Simulation summary

- gaseous CF2CHCF2: ωB97M-V//ωB97X-D3(BJ) (remark: not checked against measurements) adiabatic electron affinity 0.97 eV
- Si(100)-(2×1), with one F on each dimer atom, C atom (in CH3; bonded to 3 H, and to Si of the surface) of reacted AlMe2Cl (split into CH3AlClF (with F from the slab, on F) and CH3 (on Si)), coverage 0.85 per nm²: PBEsol ΔSCF on r²SCAN+rVV10 geometries (remark: its lab check passed, but had no case like this; other products may be lower) C 1s binding energy (referenced to the vacuum level of the adsorbate-free surface, calibrated to one measured line) 289.95 eV
- (Zn, Mo)-codoped w-GaN with Zn on 25% and Mo on 8.33% of cation sites, σ = 0, single SQS configuration, Ga32Zn12Mo4N48: DFT (LDA) (remark: not checked against measurements) cell length a 3.188 Å, c-axis lattice parameter 5.177 Å
- Σ3 (110)/(114)[1-10] ATGB in CsCl-type IrAl: PBEsol + Landauer transport (remark: the same calculation in r2SCAN missed its lab check on pure metals' clean boundaries) specific resistance (resistance × area) 9.33 fΩ m², average probability that an electron coming from the (110) grain is reflected 75.0 %, average probability that an electron coming from the (114) grain is reflected 75.7 %, Landauer conductance per unit cross-sectional area 0.08079 ×10¹⁵ S/m²
- 4H-SiC (P6_3mc), Tc on the Si site, most stable configuration of each charge state: hybrid DFT (HSE06) (remark: not checked against measurements) change in charged-state formation energy at EF = VBM, q = +1, hydrostatic ΔV/V = -1.5% 113 meV, change in charged-state formation energy at EF = VBM, q = +1, hydrostatic ΔV/V = +1.5% -109 meV, ΔE_form (-2% biaxial strain, (001) plane, q = +1, EF at VBM) 385 meV, ΔE_form (+2% biaxial strain, (001) plane, q = +1, EF at VBM) -221 meV, formation energy at -1% strain under [100] uniaxial stress relative to the unstrained crystal, charge state +1, energetically most favourable orientation, Fermi level at the valence band maximum 127 meV, formation energy at +1% strain under [100] uniaxial stress relative to the unstrained crystal, charge state +1, energetically most favourable orientation, Fermi level at the valence band maximum -28 meV
- oxygen vacancy (V_O) in amorphous indium gallium zinc oxide with In:Ga:Zn = 1:2:1, simulation cell of 171 atoms, sample ID 5: DD-PBE0 + transition-state theory with r²SCAN prefactors (remark: a learned potential made the glass; not checked against measurements; corrected for the glass's own relaxation) log₁₀(D / cm² s⁻¹) in charge state +2 at 100 °C -23.2, log₁₀(D / cm² s⁻¹) in charge state +2 at 200 °C -18.4, log₁₀(D / cm² s⁻¹) in charge state +2 at 300 °C -15.4, log₁₀(D / cm² s⁻¹) in charge state +2 at 400 °C -13.2
- clean Ru(0001) surface, reaction Hf(NMe2)4 → C8H23HfN4* + H* (by C-H scission; Hf(NMe2)4 = tetrakis(dimethylamido)hafnium) at a full inhibitor layer of butanethiol (bound by BuSH → C4H9S* + ½ H2; 5.7 per nm²), less one molecule per cell,, 1.57 nm² supercell, gas pressure 10 Pa: transition-state theory on r²SCAN+rVV10 (remark: not checked against measurements; a product has no bond to the surface, and might desorb; an unconfirmed saddle; with estimated vibrations) log kb (base 10, backward reaction, s⁻¹) at 250 °C 2.4
- gaseous MoOI2, name: diiodooxomolybdenum: PBE0-D3(BJ)//ωB97X-D3(BJ) (remark: not checked against measurements; probably a little low, as the bonds to iodine come out too short) VEA 2.07 eV, anion VDE 2.20 eV